DFT results

m-HfO<sub>2</sub>, C<sub>O</sub>–Li<sub>i</sub> center, charge 0, spin 1/2, on the O site with 4 Hf at a mean 2.20 Å, about C1 symmetry, nucleus: O with 4 Hf at 2.15 to 2.22 Å, 2.71 Å from the atom with the most spin
functional: hybrid DFT (HSE06)
¹⁷O principal hyperfine coupling constant (smallest in magnitude): -2.76 MHz
¹⁷O HFC principal value A<sub>ii</sub> (second largest in magnitude): -2.93 MHz
largest-magnitude principal value of the ¹⁷O hyperfine tensor: -13.7 MHz
core-polarization contribution to the ¹⁷O isotropic hyperfine coupling constant: 2.57 MHz

α-Al<sub>2</sub>O<sub>3</sub> (R-3c), Ge<sub>Al</sub>–N<sub>O</sub> center, charge -1, spin 1/2, about C1 symmetry, nucleus: O with 3 Al at 1.81 to 1.94 Å and 1 Ge at 2.20 Å, 2.2 Å from the atom with the most spin
functional: hybrid DFT (HSE06)
remark: this charge is never the stable one
¹⁷O principal hyperfine coupling constant (smallest in magnitude): -38.6 MHz
¹⁷O HFC principal value A<sub>ii</sub> (second largest in magnitude): -38.6 MHz
largest-magnitude principal value of the ¹⁷O hyperfine tensor: -64.0 MHz
core-polarization contribution to the ¹⁷O isotropic hyperfine coupling constant: 6.10 MHz